DFT results

LaPtSi2 (Cmcm, orthorhombic) by HSE12s => volume per atom 19.5 Å^3/atom
Pb4CdS4Te (I4/m, tetragonal), [100] axis strained uniaxially by +0.5% by DFT (PBEsol) => volume per atom 26.1 Å^3/atom
L12 TiPd3 (Pm-3m), -3% biaxial strain in the (111) plane, other dimensions held by AM05 => calculated band gap 0.00 eV
Zr2Pt2Se7Te (P3m1, trigonal), +3.6% shear deformation between [1-100] and [11-20] by r²SCAN+D3(BJ) => mean density of states in a window of roughly ±0.4 eV centred on EF 0.184 states/eV per atom, energy difference ΔE with respect to the unstrained lattice 4.764 meV/atom, shearing stress 1.766 GPa
W3As4 (I4/mmm, tetragonal) by r²SCAN+SOC => mean density of states in a window of roughly ±0.2 eV centred on EF 0.527 states/eV per atom
CsCl-type PdAl, [111] axis strained uniaxially by -0.5% by HISS => mean density of states in a window of roughly ±0.2 eV centred on EF 0.243 states/eV per atom, Fermi velocity averaged over the Fermi surface 13.44 10⁵ m/s, energy difference ΔE with respect to the unstrained lattice 0.184 meV/atom, uniaxial stress (+ tensile, − compressive) -0.851 GPa
La4Sc4Ge4CN (Cmmm, orthorhombic), [100] axis strained uniaxially by +0.8% by PET-OMat-S (machine-learned potential) => volume per atom 22.9 Å^3/atom
Sc2MnCuCd4 (Amm2, orthorhombic) by PBEsol+DMFT => calculated band gap 0.00 eV
La2Te2HF (P-6m2, hexagonal) by hybrid DFT (HSE06) => single-crystal elastic constant C33 115.6 GPa, single-crystal elastic constant C44 46.48 GPa, polycrystalline Poisson's ratio ν (Hill average) 0.240, polycrystalline longitudinal sound velocity 4.386 km s⁻¹, shear sound speed (polycrystalline) 2.566 km s⁻¹, θD from the mean sound velocity 296.0 K
Ir4CoAl5 (P4/mmm) by SevenNet-0 (machine-learned potential) => enthalpy of formation -0.89 eV/atom
Co3Al4 (I4/mmm), +1.5% biaxial strain in the (001) plane by rVV10 => energy difference ΔE with respect to the unstrained lattice 3.263 meV/atom, average in-plane stress (σxx + σyy)/2 (tensile > 0) 2.663 GPa
C4H7N3S2 (P21/c, monoclinic) by rVV10 (remark: doubtful: the cells may differ in a second way, such as a distortion that only some of them made, so their differences needn't come from the stated change) => me* 0.70 m_0
Ba2NiZn3Si2 (P3m1, trigonal) by MACE-MPA-0 (machine-learned potential) => bulk modulus 50 GPa
Fe2Rh5Cu (I4/mmm, tetragonal) by DFT (PBEsol) => enthalpy of formation 0.02 eV/atom
C2H6Zn (P21/c, monoclinic), under 6 GPa pressure by r²SCAN+rVV10 => directionally averaged hole effective mass (harmonic mean) 1.409 m_0
AgScSeTe (R3m, rhombohedral) by DFT (PBEsol) => lowest Γ-point phonon frequency excluding acoustic modes (imaginary reported as negative) 66.52 cm⁻¹
CoAu4Cu5 (P3m1, trigonal) by EAM (force field) => single-crystal elastic constant C44 26.94 GPa, polycrystalline Poisson's ratio ν (Hill average) 0.405, polycrystalline longitudinal sound velocity 3.677 km s⁻¹, shear sound speed (polycrystalline) 1.471 km s⁻¹, θD from the mean sound velocity 204.6 K
CsVAs2Se7 (C2, monoclinic) by DFT (PBEsol) => mean density of states in a window of roughly ±0.4 eV centred on EF 0.287 states/eV per atom
Ta6Te (C2/c, monoclinic) by MS1 (remark: doubtful: it includes the strain energy of another functional's geometry) => enthalpy of formation 0.13 eV/atom
Ge10Sn3SiC2 (Cm, monoclinic), [010] axis strained uniaxially by +3.6% by OFR2 => mean density of states in a window of roughly ±0.4 eV centred on EF 0.181 states/eV per atom
Co4Pt (I4/m, tetragonal), FM configuration by vdW-DF-cx => total magnetic moment per atom 1.36 Bohr magnetons per atom
C7H7IN2O (P-1, triclinic) by HSE06+D3(BJ) => calculated band gap 2.94 eV
Pb2CdS2Se (C2/m, monoclinic) by DFT-LDA (remark: doubtful: it includes the strain energy of another functional's geometry) => energy relative to the ordered Imm2 structure -1.447 meV/atom
Ti3Ru2Ir (I4/mmm, tetragonal), biaxial ε∥ = +2.4%, (001) plane by DFT (PBEsol) => calculated band gap 0.00 eV
Ba3As2Bi (P-62m) by DFT (r2SCAN) => bulk modulus 32 GPa
SmAuO2 (R-3m) by SCAN+rVV10 => total magnetic moment per atom 1.25 Bohr magnetons per atom
WNi7 (P-6m2, hexagonal), [1-100] axis strained uniaxially by +1.5% by DFT (r2SCAN) => mean strain normal to the load axis -0.459 %
Pb3SeTe2 (Immm, orthorhombic) by r²SCAN0 => calculated band gap 1.66 eV
BaSrIrMg (R3m, rhombohedral), biaxial ε∥ = -1.2%, (0001) plane by vdW-DF2 (remark: doubtful) => Fermi velocity averaged over the Fermi surface 3.693 10⁵ m/s
BiTe (Fm-3m, cubic) by WC => Fermi velocity averaged over the Fermi surface 11.89 10⁵ m/s
UAu4Al (F-43m, cubic) by rMS-RPBEl => volume per atom 19.4 Å^3/atom
Hf3TiTa4Si4 (Amm2, orthorhombic), [010] axis strained uniaxially by -2% by DFT (PBEsol) => mean density of states in a window of roughly ±0.4 eV centred on EF 0.496 states/eV per atom, energy difference ΔE with respect to the unstrained lattice 7.984 meV/atom, uniaxial stress (+ tensile, − compressive) -7.547 GPa